V2Ir3Ga (P4/mmm) by vdW-DF2 -> atomic volume 15 Å³/atom
rhombohedral LaO₃Sb (R3m, No. 160) by GGA-PBEsol -> atomic volume 20 Å³/atom